With r²SCAN, we obtain for Au2TaAl (P4mm) an unscreened free-carrier plasma energy ħω_p of 5.25 eV, a smallest principal Drude plasma energy ħω_p of 4.19 eV, a lowest plasmon energy of 15.08 eV, a total solar absorptance of an opaque surface of 41 %, a luminous transmittance of a 10 nm thick film of 20 % and a spectral extent of optical hyperbolicity of 0.00 eV.